DFT results

When MnFeCo2 in P4mm is calculated with SevenNet-0 (machine-learned potential), the formation enthalpy is -0.01 eV per atom.
We ran r2SCAN meta-GGA on the (100) surface plane of WHfO₄ in Cmmm, orthorhombic (13.5 Å slab) and found that its work function φ is 4.65 eV.
We ran DFT (PBEsol) on Ga₄ScYN₆ in Cm, monoclinic and found that its ε(0) is 12.6.
When Mo₂TaC₃ in P6̄m2, hexagonal is calculated with PBE+SOC, the density of states within about 0.4 eV of the Fermi energy is 0.398 states/eV per atom.
We ran DFT (PBEsol) on GeSiO₄ in C2, monoclinic and found that its formation enthalpy is -2.29 eV per atom.
When vanadium incorporated on the W sublattice in MoWGe₂Si₂ in P4mm, tetragonal (1 out of 4) is calculated with DFT (PBE), the unit-cell parameter a is 3.273 Å, the lattice parameter c is 8.085 Å, the ⟨d_NN⟩ (dopant site, 10-fold coordination) is 2.654 Å and the ΔV_atom/V_atom is -0.556 %.
We ran DFT-LDA on the (010) surface plane of W₂TaTi in Cmm2, orthorhombic (4.5 Å slab) and found that its work function φ is 4.84 eV.
When the (010) surface of In3PAsSb in Cm (4.4 Å film) is calculated with DFT (PBEsol), the electron affinity (EA) is 3.64 eV.